Relaxed structures from a DFT study of these cases:
- an O vacancy with added NH near the interface of amorphous Al2O3 on amorphous InGaZnO4
- an O vacancy near the interface of amorphous Al2O3 on amorphous InGaZnO4

They can include metastable forms and reference structures, such as a clean host or a free molecule. Learned potentials proposed many of the starting structures, and made any amorphous part.

A periodic cell (Al52Ga20HIn20NO157Zn20, charge +6), relaxed in r2SCAN:
271
Lattice="11 0 0 0 11 0 0 0 25.6374" pbc="T T T"
Ga 8.293 3.731 0.267
O 7.518 9.464 0.318
O 0.247 9.918 0.265
O 5.527 7.128 0.392
In 2.589 3.926 0.498
Zn 6.941 0.272 0.727
Zn 3.564 0.471 0.673
Ga 5.683 5.302 1.012
In 9.388 9.088 1.038
O 8.934 5.3 1.094
In 10.918 6.131 1.138
In 3.523 7.482 1.132
O 5.892 3.291 1.154
O 1.369 7.71 1.162
O 3.837 5.338 1.446
O 9.125 2.638 1.556
Zn 0.003 2.926 1.643
O 3.236 2.158 1.718
O 3.277 9.842 1.717
O 0.475 0.999 1.77
Zn 1.408 9.639 1.846
O 0.94 4.498 2.213
O 5.728 0.294 2.406
O 8.719 10.661 2.408
Ga 5.514 2.143 2.478
O 9.621 7.538 2.534
O 6.387 5.686 2.8
Zn 8.396 5.885 2.893
Ga 10.293 0.377 3
O 4.319 7.748 3.123
Zn 8.661 2.949 3.355
Ga 2.775 2.05 3.486
O 0.294 9.767 3.475
In 4.246 9.943 3.556
O 6.976 2.2 3.699
Zn 4.908 4.813 3.803
O 1.034 6.771 3.807
O 4.499 2.82 3.909
Ga 1.372 4.935 3.971
Ga 10.675 8.008 3.975
In 7.33 0.006 4.059
O 9.362 4.47 4.308
Zn 2.864 7.192 4.295
In 6.041 7.421 4.317
O 9.962 1.519 4.402
O 1.582 3.041 4.436
O 2.921 0.483 4.469
O 3.19 5.261 4.623
O 5.963 9.508 4.644
O 7.963 6.977 4.937
Zn 1.487 10.146 4.958
O 2.945 8.907 5.167
Ga 5.837 2.567 5.337
Zn 10.745 3.227 5.341
O 6.168 4.403 5.451
O 8.665 10.075 5.46
O 10.673 8.214 5.8
O 6.819 1.121 5.912
In 8.216 5.094 5.909
O 0.816 4.884 5.953
O 5.133 6.931 6.195
In 9.777 0.563 6.34
In 2.749 3.96 6.299
O 4.312 2.366 6.528
Zn 2.903 0.879 6.571
In 8.655 8.286 6.575
Zn 0.281 6.553 6.665
O 0.796 10.785 6.665
In 3.868 8.336 6.949
O 9.874 2.595 7.017
Zn 5.674 5.383 7.26
O 9.369 6.352 7.332
O 1.857 2.401 7.367
O 4.235 10.455 7.395
In 6.432 10.82 7.411
O 1.754 7.679 7.575
Ga 0.797 9.289 7.736
O 7.426 4.411 7.77
O 7.041 8.871 7.859
O 4.004 4.5 8.011
O 8.48 0.43 8.059
In 8.11 2.535 8.402
Ga 4.458 2.568 8.416
O 6.104 1.716 8.61
In 0.333 2.917 8.64
O 10.129 9.105 8.567
Zn 8.61 5.487 8.944
O 4.12 8.287 9.108
O 1.95 9.764 9.259
Ga 3.893 10.249 9.267
O 3.45 1.181 9.426
O 5.861 6.056 9.358
O 9.565 3.826 9.548
Zn 2.233 7.676 9.541
In 6.271 8.076 9.627
O 10.877 1.237 9.813
Ga 4.337 5.155 9.766
In 9.321 10.905 9.88
Ga 10.014 7.967 10.036
O 1.79 3.74 10.073
O 8.389 7.075 10.125
Zn 1.467 0.311 10.193
O 5.6 10.191 10.199
O 4.565 3.398 10.318
O 0.521 6.965 10.272
Zn 6.162 1.177 10.49
O 8.075 1.52 10.541
Ga 3.021 2.49 10.809
O 3.194 6.206 10.863
In 1.025 5.254 11.281
O 9.842 9.404 11.258
In 9.288 2.883 11.518
O 2.104 1.236 11.754
O 3.354 9.283 11.839
Zn 7.891 6.393 11.897
Ga 4.099 7.534 11.856
O 5.932 7.722 11.98
O 5.172 1.198 12.134
Zn 5.008 10.295 12.216
O 10.871 3.904 12.271
O 8.108 4.571 12.287
O 10.043 1.287 12.875
O 3.653 3.681 12.936
Ga 0.887 1.23 13.117
Ga 9.836 8.978 13.06
N 4.898 3.696 13.17
O 8.334 7.821 13.174
O 5.442 4.781 13.281
O 0.557 8.158 13.344
Ga 2.226 9.115 13.328
O 3.38 7.298 13.516
Ga 5.861 1.936 13.602
O 1.138 5.519 13.585
Zn 3.111 5.428 13.714
Ga 6.639 8.312 13.739
O 7.547 2.467 13.939
O 6.154 10.106 13.911
O 1.365 10.658 13.943
Al 0.217 4.021 14.04
Al 8.043 4.189 13.992
O 1.251 2.628 14.213
O 9.53 9.963 14.55
Al 0.674 6.915 14.626
In 9.215 1.1 14.809
O 9.599 3.907 14.767
O 7.441 5.563 14.951
O 3.089 9.212 15.045
O 5.723 7.587 15.239
H 3.121 1.201 15.277
O 5.182 1.442 15.284
O 4.094 5.71 15.482
O 10.167 7.159 15.474
Al 3.68 7.555 15.464
Al 6.105 10.884 15.558
O 1.983 6.79 15.747
Al 1.894 10.325 15.712
Al 5.838 5.725 15.844
O 2.406 1.02 15.906
O 3.113 3.437 15.945
Al 9.832 8.931 15.97
O 7.73 0.309 16.116
Al 1.435 2.563 16.054
O 0.732 4.306 16.062
Al 8.598 6.473 16.079
O 10.631 1.894 16.263
Al 2.461 5.089 16.295
O 8.201 8.253 16.319
O 0.432 9.608 16.432
Al 4.614 2.745 16.529
Al 9.893 3.564 16.649
O 5.844 4.037 16.629
O 5.493 9.746 16.716
Al 6.531 8.256 16.952
O 8.175 2.716 17.138
O 8.945 5.082 17.116
O 6.715 6.39 17.313
O 3.945 7.724 17.349
Al 7.364 4.208 17.579
O 2.683 10.28 17.56
Al 7.886 1.08 17.747
Al 4.174 9.409 17.86
O 4.276 1.861 17.992
O 1.562 2.493 17.992
O 2.559 5.25 18.02
Al 0.959 9.548 18.179
Al 2.642 1.05 18.416
O 10.368 3.469 18.471
O 6.487 0.515 18.63
Al 2.86 6.913 18.555
O 1.448 7.933 18.641
O 9.358 0.743 18.674
Al 10.885 1.76 18.741
Al 1.166 4.294 18.738
O 6.746 8.493 18.696
O 10.234 9.059 18.666
O 0.909 0.21 18.871
O 0.109 5.714 18.889
Al 7.213 6.798 19.139
O 7.528 4.621 19.274
Al 9.453 5.009 19.259
O 8.944 6.79 19.292
Al 10.705 7.396 19.325
Al 5.15 1.423 19.563
O 4.533 9.522 19.56
Al 9.459 10.272 19.694
Al 6.334 9.899 19.844
O 3.347 0.866 20.048
O 3.578 6.707 20.146
O 1.89 4.197 20.399
O 6.052 6.287 20.355
O 0.452 1.919 20.475
O 6.019 2.757 20.459
O 7.972 10.141 20.508
Al 0.946 0.189 20.795
Al 6.225 4.536 20.771
O 1.967 9.72 20.816
O 5.658 0.324 20.949
O 9.794 4.68 20.969
O 0.086 7.433 21.049
Al 3.71 10.28 21.042
O 10.389 10.427 21.138
Al 2.964 5.407 21.158
Al 5.003 7.444 21.25
O 6.234 8.742 21.466
Al 1.288 2.974 21.553
O 4.409 4.501 21.678
Al 6.658 1.633 21.819
Al 1.628 8.168 21.797
Al 0.063 5.765 21.879
O 3.608 8.47 22.015
O 1.852 6.295 22.205
Al 7.613 9.621 22.159
O 8.292 2.344 22.257
O 7.203 4.822 22.297
Al 8.888 4.179 22.43
O 0.994 0.463 22.58
O 2.667 2.439 22.564
O 0.453 3.998 22.677
O 3.876 10.952 22.802
Al 4.155 3.283 22.921
Al 10.588 10.24 22.923
O 5.108 6.718 23.047
O 9.066 9.071 23.028
O 7.095 0.125 23.07
O 5.598 2.275 23.148
O 9.764 5.917 23.126
Al 2.47 0.832 23.349
O 0.763 8.859 23.302
Al 6.543 5.819 23.61
Al 4.126 8.104 23.659
Al 5.393 10.97 23.741
Al 9.259 7.449 23.778
Al 8.674 1.663 23.869
O 10.006 0.533 24.236
O 9.336 3.519 24.229
O 7.54 7.192 24.183
O 5.378 9.236 24.26
Al 0.111 3.934 24.367
O 4.082 3.513 24.683
O 2.833 8.048 24.806
O 2.15 0.5 25.009
Al 5.734 2.686 25.02
O 6.614 4.653 24.999
Al 1.032 8.392 25.029
O 7.499 1.989 25.19
O 1.012 5.157 25.24
O 10.251 7.655 25.248
Al 6.537 8.271 25.184
O 5.219 0.851 25.301
O 0.665 2.593 25.379
Al 0.449 0.754 25.52

A periodic cell (Al52Ga20HIn20NO157Zn20, charge +6), relaxed in r2SCAN:
271
Lattice="11 0 0 0 11 0 0 0 25.6374" pbc="T T T"
Ga 8.3 3.713 0.289
O 7.527 9.472 0.323
O 0.243 9.92 0.269
O 5.528 7.147 0.39
In 2.585 3.947 0.496
Zn 6.931 0.271 0.707
Zn 3.558 0.512 0.675
Ga 5.693 5.324 1.005
O 8.918 5.313 1.048
In 10.905 6.138 1.128
In 3.524 7.49 1.13
In 9.391 9.089 1.06
O 5.922 3.304 1.163
O 1.37 7.716 1.163
O 3.848 5.349 1.441
O 9.131 2.642 1.596
Zn 0.018 2.923 1.643
O 3.185 2.193 1.679
O 3.285 9.875 1.72
O 0.473 0.994 1.77
Zn 1.415 9.65 1.844
O 0.914 4.524 2.204
O 5.776 0.312 2.417
O 8.742 10.65 2.448
Ga 5.672 2.161 2.511
O 9.609 7.535 2.546
O 6.389 5.701 2.799
Zn 8.41 5.829 2.881
Ga 10.315 0.377 3.021
O 4.319 7.76 3.119
Zn 8.793 2.95 3.44
Ga 2.832 2.054 3.452
O 0.303 9.761 3.482
In 4.249 9.947 3.558
O 7.079 2.205 3.752
Zn 4.908 4.815 3.78
O 1.025 6.784 3.826
O 4.561 2.801 3.884
Ga 1.321 4.94 3.969
Ga 10.663 8.012 3.989
In 7.334 10.986 4.071
O 9.352 4.589 4.237
Zn 2.858 7.199 4.277
In 6.039 7.412 4.324
O 1.648 3.063 4.376
O 2.933 0.499 4.463
O 10.053 1.514 4.452
O 3.192 5.272 4.59
O 5.955 9.501 4.65
O 7.928 6.991 5.024
Zn 1.496 10.168 4.951
O 2.937 8.913 5.162
Ga 5.845 2.573 5.353
O 6.165 4.402 5.462
O 8.639 10.064 5.494
Zn 0.063 2.995 5.561
O 10.665 8.222 5.824
O 6.766 1.096 5.92
O 0.829 4.88 5.929
In 8.259 5.071 5.902
O 5.103 6.922 6.2
In 2.798 4.022 6.284
In 9.746 0.539 6.372
O 4.276 2.387 6.542
Zn 2.876 0.908 6.561
In 8.642 8.269 6.61
Zn 0.275 6.537 6.652
O 0.784 10.783 6.664
In 3.851 8.336 6.944
O 9.819 2.583 7.046
O 1.652 2.445 7.139
Zn 5.696 5.399 7.261
O 9.395 6.336 7.356
O 4.212 10.461 7.386
In 6.41 10.802 7.423
O 1.749 7.665 7.571
Ga 0.771 9.261 7.696
O 7.429 4.417 7.77
O 7.029 8.866 7.894
O 4.002 4.504 8.023
O 8.446 0.422 8.082
In 8.093 2.538 8.426
Ga 4.483 2.59 8.424
O 6.099 1.718 8.625
O 10.116 9.103 8.567
In 0.311 2.91 8.658
Zn 8.609 5.486 8.952
O 4.104 8.288 9.109
O 1.932 9.76 9.243
Ga 3.857 10.26 9.247
O 3.38 1.225 9.347
O 5.857 6.053 9.373
Zn 2.22 7.681 9.535
O 9.552 3.823 9.571
In 6.244 8.077 9.648
O 10.863 1.225 9.814
Ga 4.334 5.161 9.78
In 9.3 10.899 9.891
O 1.773 3.744 10.035
Ga 10.008 7.966 10.034
O 8.386 7.074 10.134
Zn 1.431 0.271 10.214
O 5.548 10.219 10.194
O 4.549 3.399 10.329
O 0.516 6.968 10.277
Zn 6.156 1.171 10.507
O 8.063 1.517 10.561
Ga 2.993 2.486 10.776
O 3.179 6.2 10.871
In 1.016 5.253 11.276
O 9.845 9.404 11.261
In 9.279 2.88 11.538
O 2.093 1.234 11.739
O 3.32 9.287 11.841
Zn 7.909 6.395 11.905
Ga 4.073 7.543 11.856
O 5.905 7.753 11.97
O 5.151 1.204 12.14
Zn 4.97 10.303 12.221
O 10.892 3.88 12.265
O 8.119 4.576 12.296
O 10.041 1.285 12.879
O 3.642 3.686 12.95
Ga 0.886 1.235 13.118
Ga 9.825 8.983 13.065
N 4.889 3.707 13.17
O 8.315 7.834 13.171
O 5.434 4.793 13.264
Ga 2.208 9.113 13.338
O 0.541 8.16 13.353
O 3.367 7.303 13.519
Ga 5.847 1.945 13.604
O 1.122 5.525 13.583
Zn 3.097 5.434 13.716
Ga 6.619 8.323 13.735
O 7.538 2.47 13.934
O 6.136 10.116 13.91
O 1.359 10.664 13.946
Al 0.217 4.02 14.041
Al 8.037 4.191 13.999
O 1.253 2.629 14.216
Al 0.659 6.915 14.634
O 9.523 9.967 14.554
In 9.21 1.103 14.814
O 9.596 3.902 14.764
O 7.433 5.567 14.95
O 3.079 9.215 15.049
O 5.712 7.593 15.237
H 3.117 1.206 15.28
O 5.175 1.451 15.287
O 4.087 5.715 15.482
O 10.154 7.162 15.482
Al 3.671 7.558 15.468
Al 6.095 10.892 15.558
O 1.974 6.791 15.747
Al 1.888 10.331 15.717
Al 5.831 5.73 15.843
O 2.403 1.024 15.91
O 3.107 3.442 15.949
Al 9.825 8.936 15.977
O 7.721 0.313 16.116
Al 1.431 2.566 16.058
O 0.726 4.309 16.057
Al 8.581 6.481 16.09
O 10.627 1.897 16.264
Al 2.455 5.093 16.298
O 8.191 8.264 16.321
O 0.425 9.613 16.434
Al 4.608 2.751 16.535
Al 9.888 3.567 16.649
O 5.838 4.043 16.632
O 5.483 9.752 16.716
Al 6.523 8.266 16.953
O 8.169 2.716 17.136
O 8.937 5.082 17.112
O 6.714 6.4 17.307
O 3.939 7.728 17.351
Al 7.359 4.207 17.58
O 2.676 10.284 17.562
Al 7.878 1.082 17.748
Al 4.167 9.413 17.864
O 4.269 1.867 17.996
O 1.556 2.498 17.994
O 2.552 5.254 18.022
Al 0.954 9.552 18.183
Al 2.635 1.055 18.42
O 10.36 3.473 18.471
O 6.478 0.52 18.63
Al 2.854 6.917 18.559
O 1.441 7.936 18.64
O 9.351 0.746 18.673
Al 10.877 1.765 18.744
Al 1.161 4.298 18.744
O 6.737 8.499 18.697
O 10.227 9.062 18.666
O 0.902 0.215 18.872
O 0.102 5.717 18.889
Al 7.207 6.804 19.14
O 7.522 4.626 19.273
Al 9.446 5.013 19.262
O 8.938 6.795 19.287
Al 10.699 7.4 19.325
Al 5.143 1.427 19.567
O 4.526 9.528 19.562
Al 9.453 10.275 19.695
Al 6.327 9.903 19.847
O 3.34 0.87 20.051
O 3.571 6.712 20.15
O 1.886 4.201 20.403
O 6.044 6.292 20.352
O 0.447 1.925 20.475
O 6.013 2.764 20.458
O 7.966 10.145 20.509
Al 0.94 0.194 20.797
Al 6.218 4.542 20.773
O 1.958 9.723 20.813
O 5.655 0.331 20.951
O 9.787 4.687 20.971
O 0.08 7.436 21.048
Al 3.7 10.282 21.046
O 10.382 10.432 21.138
Al 2.959 5.412 21.164
Al 4.997 7.45 21.252
O 6.229 8.748 21.465
Al 1.283 2.978 21.556
O 4.404 4.505 21.682
Al 6.656 1.64 21.818
Al 1.621 8.172 21.799
Al 0.057 5.769 21.883
O 3.603 8.481 22.015
O 1.846 6.302 22.208
Al 7.608 9.627 22.162
O 8.288 2.351 22.254
O 7.196 4.831 22.295
Al 8.882 4.187 22.435
O 0.989 0.469 22.578
O 2.662 2.444 22.566
O 0.446 4.004 22.677
O 3.87 10.959 22.802
Al 4.151 3.286 22.926
Al 10.581 10.244 22.925
O 5.1 6.73 23.044
O 9.061 9.074 23.027
O 7.095 0.134 23.07
O 5.594 2.274 23.149
O 9.758 5.922 23.128
O 0.758 8.865 23.303
Al 2.463 0.838 23.351
Al 6.533 5.827 23.608
Al 4.127 8.122 23.66
Al 5.389 10.99 23.738
Al 9.254 7.453 23.784
Al 8.674 1.67 23.865
O 10 0.533 24.233
O 9.329 3.52 24.228
O 7.534 7.199 24.181
O 5.384 9.253 24.256
Al 0.103 3.934 24.367
O 4.079 3.515 24.685
O 2.833 8.063 24.807
O 2.143 0.497 25.007
Al 5.735 2.706 25.024
O 6.586 4.656 24.988
Al 1.03 8.402 25.031
O 7.504 1.995 25.195
O 1.009 5.161 25.233
Al 6.54 8.285 25.183
O 5.22 0.865 25.304
O 10.248 7.663 25.251
O 0.647 2.591 25.374
Al 0.443 0.755 25.522

A periodic cell (Al52Ga20HIn20NO157Zn20, charge +5, net moment 1 μB), relaxed in r2SCAN:
271
Lattice="11 0 0 0 11 0 0 0 25.6374" pbc="T T T"
Ga 8.279 3.733 0.271
O 7.513 9.468 0.313
O 0.238 9.916 0.253
O 5.525 7.137 0.392
In 2.57 3.927 0.5
Zn 6.916 0.268 0.714
Zn 3.543 0.504 0.679
Ga 5.665 5.309 1.014
In 9.384 9.088 1.038
O 8.92 5.302 1.098
In 10.911 6.129 1.139
In 3.514 7.492 1.123
O 1.36 7.715 1.146
O 5.873 3.291 1.156
O 3.818 5.354 1.412
O 9.111 2.639 1.556
Zn 10.995 2.913 1.642
O 3.181 2.175 1.719
O 3.28 9.859 1.709
O 0.453 0.987 1.759
Zn 1.411 9.65 1.831
O 0.928 4.488 2.213
O 5.747 0.305 2.402
O 8.738 10.641 2.425
Ga 5.579 2.15 2.504
O 9.633 7.53 2.522
O 6.381 5.675 2.798
Zn 8.399 5.877 2.909
Ga 10.311 0.356 3.023
O 4.326 7.755 3.102
Zn 8.708 2.939 3.374
Ga 2.791 2.051 3.5
O 0.323 9.757 3.475
In 4.251 9.944 3.552
O 7.017 2.201 3.723
Zn 4.944 4.796 3.848
O 1.067 6.764 3.771
O 4.525 2.796 3.915
Ga 1.385 4.929 3.97
Ga 10.7 7.99 3.957
In 7.353 10.996 4.073
O 9.388 4.472 4.319
Zn 2.893 7.178 4.294
In 6.05 7.419 4.303
O 9.992 1.515 4.413
O 2.924 0.477 4.474
O 1.599 3.044 4.452
O 3.209 5.248 4.611
O 5.982 9.498 4.609
O 7.973 6.964 4.921
Zn 1.496 10.112 4.985
O 2.971 8.895 5.16
Ga 5.848 2.552 5.371
Zn 10.775 3.233 5.38
O 6.191 4.387 5.462
O 8.706 10.083 5.462
O 10.682 8.193 5.769
O 6.808 1.084 5.908
In 8.242 5.094 5.922
O 0.839 4.909 5.953
O 5.136 6.925 6.167
In 2.763 3.981 6.324
In 9.816 0.565 6.367
Zn 2.922 0.884 6.578
O 4.324 2.379 6.555
In 8.681 8.289 6.568
Zn 0.308 6.577 6.69
O 0.829 10.776 6.686
O 9.918 2.594 7.042
In 3.891 8.34 6.952
Zn 5.689 5.392 7.265
O 9.386 6.358 7.335
O 1.885 2.411 7.398
O 4.245 10.466 7.394
In 6.456 10.824 7.453
O 1.77 7.705 7.595
O 7.453 4.402 7.772
O 7.056 8.861 7.841
Ga 0.846 9.326 7.823
O 3.997 4.556 7.99
O 8.515 0.422 8.072
In 8.141 2.53 8.422
Ga 4.448 2.551 8.458
O 6.127 1.696 8.602
O 10.158 9.098 8.589
In 0.391 2.947 8.705
Zn 8.621 5.492 8.954
O 4.153 8.303 9.085
O 5.892 6.068 9.328
O 1.984 9.783 9.31
Ga 3.931 10.257 9.278
O 3.497 1.166 9.505
O 9.589 3.832 9.553
Zn 2.277 7.685 9.574
In 6.292 8.083 9.632
O 10.924 1.228 9.796
Ga 4.369 5.163 9.753
In 9.369 10.91 9.904
O 8.406 7.07 10.137
Ga 10.04 7.951 10.061
Zn 1.594 0.438 10.159
O 4.655 3.396 10.221
O 1.871 3.721 10.154
O 5.649 10.182 10.203
O 0.555 6.957 10.294
Zn 6.183 1.19 10.501
O 8.101 1.527 10.534
O 3.236 6.229 10.842
Ga 3.182 2.567 11.055
In 1.113 5.259 11.33
O 9.841 9.393 11.27
In 9.286 2.908 11.53
O 2.142 1.247 11.799
Zn 7.831 6.379 11.9
Ga 4.13 7.476 11.936
O 3.397 9.235 11.868
O 5.96 7.688 11.988
O 5.149 1.21 12.121
Zn 5.009 10.309 12.225
O 10.851 3.959 12.274
O 8.081 4.558 12.283
O 3.61 3.663 12.726
O 10.04 1.291 12.859
N 4.97 3.732 13.017
Ga 0.885 1.214 13.109
Ga 9.837 8.96 13.067
O 8.343 7.802 13.181
O 5.332 4.923 13.342
O 0.556 8.136 13.338
Ga 2.229 9.092 13.323
Ga 5.794 2.063 13.576
O 1.187 5.489 13.633
O 3.334 7.244 13.554
Ga 6.652 8.302 13.74
Zn 3.211 5.305 13.753
O 7.531 2.458 13.937
O 6.158 10.086 13.895
O 1.349 10.633 13.935
Al 0.205 4.023 14.034
Al 8.029 4.178 13.986
O 1.196 2.608 14.229
O 9.519 9.964 14.544
Al 0.685 6.901 14.627
In 9.195 1.112 14.791
O 9.588 3.893 14.769
O 7.461 5.559 14.947
O 3.078 9.205 15.047
O 5.714 7.566 15.22
H 3.091 1.204 15.257
O 5.154 1.444 15.253
O 10.163 7.16 15.459
Al 3.636 7.539 15.479
Al 6.092 10.899 15.518
O 4.05 5.729 15.574
Al 1.877 10.32 15.697
Al 5.817 5.697 15.765
O 1.937 6.813 15.808
O 2.386 1.017 15.896
O 3.081 3.443 15.931
Al 9.819 8.927 15.959
O 7.712 0.325 16.103
Al 1.41 2.561 16.055
O 0.703 4.299 16.098
Al 8.599 6.47 16.063
O 10.606 1.883 16.293
Al 2.429 5.099 16.31
O 8.187 8.243 16.315
O 0.416 9.609 16.43
Al 4.592 2.741 16.491
O 5.834 4.018 16.576
Al 9.878 3.567 16.651
O 5.487 9.752 16.687
Al 6.5 8.234 16.922
O 8.155 2.737 17.146
O 8.944 5.093 17.123
O 6.689 6.358 17.291
O 3.933 7.744 17.359
Al 7.333 4.241 17.548
O 2.669 10.288 17.557
Al 7.867 1.094 17.73
Al 4.171 9.426 17.84
O 4.265 1.867 17.972
O 1.548 2.489 17.993
O 2.536 5.25 18.038
Al 0.945 9.548 18.17
Al 2.631 1.053 18.403
O 10.353 3.473 18.478
Al 2.844 6.922 18.548
O 6.474 0.516 18.623
O 9.333 0.747 18.669
Al 10.867 1.758 18.717
Al 1.139 4.297 18.732
O 1.431 7.94 18.656
O 6.711 8.481 18.673
O 10.216 9.06 18.66
O 0.889 0.206 18.869
O 0.086 5.721 18.896
Al 7.186 6.787 19.115
Al 9.428 5.014 19.243
O 7.498 4.63 19.259
O 8.918 6.796 19.291
Al 10.68 7.402 19.323
Al 5.138 1.428 19.545
O 4.517 9.537 19.547
Al 9.441 10.276 19.681
Al 6.318 9.897 19.822
O 3.336 0.877 20.037
O 3.561 6.712 20.144
O 1.863 4.197 20.399
O 6.034 6.291 20.35
O 0.429 1.917 20.466
O 6.002 2.762 20.452
O 7.954 10.129 20.494
Al 0.922 0.192 20.786
Al 6.211 4.541 20.757
O 1.953 9.732 20.819
O 5.644 0.329 20.94
O 9.765 4.686 20.96
O 0.061 7.441 21.049
Al 3.697 10.292 21.028
Al 2.942 5.407 21.146
O 10.365 10.428 21.132
Al 4.983 7.445 21.24
Al 1.263 2.972 21.545
O 6.21 8.746 21.459
O 4.386 4.502 21.674
Al 6.638 1.639 21.808
Al 1.611 8.171 21.787
Al 0.039 5.767 21.865
O 3.59 8.472 22.008
Al 7.592 9.622 22.146
O 1.829 6.295 22.194
O 8.273 2.346 22.253
O 7.182 4.822 22.292
Al 8.87 4.182 22.424
O 0.97 0.467 22.576
O 2.644 2.44 22.558
O 0.421 3.994 22.67
O 3.858 10.955 22.794
Al 4.134 3.283 22.915
Al 10.567 10.24 22.915
O 5.092 6.722 23.044
O 9.045 9.072 23.021
O 7.081 0.129 23.063
O 5.579 2.273 23.142
O 9.746 5.918 23.12
Al 2.449 0.833 23.341
O 0.745 8.861 23.294
Al 6.524 5.82 23.606
Al 4.116 8.113 23.649
Al 5.376 10.979 23.732
Al 9.245 7.45 23.771
Al 8.649 1.662 23.863
O 9.982 0.53 24.23
O 9.311 3.522 24.227
O 7.526 7.191 24.178
O 5.37 9.243 24.252
Al 0.088 3.932 24.362
O 4.061 3.507 24.678
O 2.823 8.058 24.796
O 2.134 0.504 25.003
Al 5.713 2.69 25.02
O 6.592 4.654 24.997
Al 1.019 8.393 25.02
O 7.479 1.99 25.189
O 0.991 5.153 25.235
O 10.237 7.654 25.241
Al 6.529 8.276 25.178
O 5.199 0.855 25.295
O 0.637 2.589 25.369
Al 0.429 0.752 25.513
